Simulation summary

Calculations on triclinic LaNiO₂(O₂) [P1̄] with r²SCAN+U yield a heat of formation of -1.90 eV per atom.

Calculations on monoclinic La₃Co₂Ga₃ [C2/m] with DFT-r2SCAN yield a heat of formation of -0.46 eV per atom.

With DFT-r2SCAN, we obtain for tetragonal Hf₃ZrO₈ [I4̄2m] a heat of formation of -3.74 eV per atom.

With DFT-r2SCAN, we obtain for monoclinic MnFe₄Ge₃ [Pm] a heat of formation of -0.01 eV per atom.

With DFT-r2SCAN, we obtain for hexagonal Sc₅Ge₃ [P6₃/mcm] a heat of formation of -0.92 eV per atom.

With DFT-PBEsol, we obtain for tetragonal Sc₄AsS₃ [I4/mmm] a heat of formation of -1.87 eV per atom.

Calculations on monoclinic Cd₃Ga₂Te₆ [C2] with DFT-r2SCAN yield a heat of formation of -0.49 eV per atom.

Calculations on orthorhombic Ba₂GaPS₅ [Pnma] (without spin polarization) with r²SCAN+rVV10 yield a heat of formation of -1.47 eV per atom.